Simulation summary

r²SCAN+D3(BJ) gives NdOI in P4/nmm a cell volume per atom of 25.0 Å³/atom.

DFT-PBEsol predicts that Cd₂Hg₂ZnTe₅ in No. 119 has a cell volume per atom of 33.0 Å³/atom.